First-principles data

## TaCl<sub>5</sub> adsorbed on low-cristobalite SiO<sub>2</sub>(101) with a surface Si–CH<sub>3</sub> density of 4.9 nm⁻², molecularly adsorbed at 0.61 per nm²
HSE06-D3//r2SCAN+rVV10 results
remark: not checked against measurements
adsorption energy (negative if bound): -0.49 eV